Calculations on Ni3Ga3Si4 (Im-3m) with r²SCAN yield a bulk modulus of 143 GPa.
Calculations on the (30-1) surface of Na2Zr7N10 (C2/m) with r²SCAN yield a surface energy per unit area of 1.2 J/m2.
With r²SCAN, we obtain for cubic Co1 Lu1 (Pm3̄m, cubic) a total magnetic moment per atom of 0.0 μB/atom.
Calculations on orthorhombic Ba1 Cs1 F3 (Pnma, orthorhombic) with r²SCAN yield a ρ of 4.41 g/cc, an energy above the lowest-energy combination of other phases of 56 meV/atom and an energy of cohesion of 4.67 eV/atom.
With r²SCAN, we obtain for tetragonal Ac2 In1 O2 (I4/mmm, tetragonal) a site magnetic moment (max.) of 0.71 Bohr magnetons, a magnetization of 0.00 T and an energy change from FM to the most stable non-FM ordering of -51 meV per magnetic atom.
Calculations on bismuth-site beryllium (Be_Bi) in trigonal Bi1 Ge1 O6 Sb1 (P312, trigonal) with the study of a defect (r2SCAN, against HSE06's band edges, with one trapped carrier's self-interaction removed) yield a defect formation energy E_f (EF at midgap, most favorable chemical potentials) of 2.13 eV.
Calculations on the (100) surface of AgCuAl2Te4 (I-4) with r2SCAN+rVV10 yield a surface energy per unit area of 0.7 J/m2.
With r2SCAN+rVV10, we obtain for IrSnAs (Pmn21) an average volume per atom of 19 Å³/atom.